Calculated properties

CuV3 (space group #65), at 5 GPa | HSEsol | average DOS within approximately ±0.2 eV of the Fermi level: 0.610 states/eV per atom | mean Fermi speed: 4.546 10⁵ m/s
Mo2RuTi (space group #216), at 9 GPa | GW (G₀W₀@PBEsol) (remark: doubtful) | average DOS within approximately ±0.2 eV of the Fermi level: 0.335 states/eV per atom
RhCu (space group R-3m) | HSE06 | average DOS within approximately ±0.2 eV of the Fermi level: 0.825 states/eV per atom | mean Fermi speed: 5.153 10⁵ m/s
WOBr3 (tungsten oxytribromide) (space group #12), +2% uniaxial strain along [100] | rVV10 | average DOS within approximately ±0.2 eV of the Fermi level: 0.976 states/eV per atom